Computed values

Q: What does r2SCAN molecular dynamics give for the recoil ejection of SiH from the surface of Si(110), with one H on each top Si atom (kick 25° from the outward normal at a random open azimuth to the group SiH as a whole, which has 3 Si-Si bonds to the surface and whose Si lies 1.22 Å below the highest atom, 1.25 nm² cell at 0 K, one trajectory after a recoil of 11.61 eV)?
A: The rise of the SiH (at 66.26 fs) is 3.50 Å, the rise of the SiH (at 81.82 fs) is 4.00 Å and the rise of the SiH (at 100.91 fs) is 4.52 Å.